Calculated properties

## GaAs (F-43m), interstitial O at the perfect screw dislocation, Burgers vector 1/2⟨110⟩, line along ⟨110⟩, core structure: glide set, reconstructed with a double period, one defect per 16.0 Å of line
r2SCAN results
nearest-neighbour distance of O in the bulk, charge state 0: 1.75 Å
Löwdin charge of O in the bulk, charge state 0: -0.73 e
ΔV_rel (bulk, q = 0): 13.2 Å³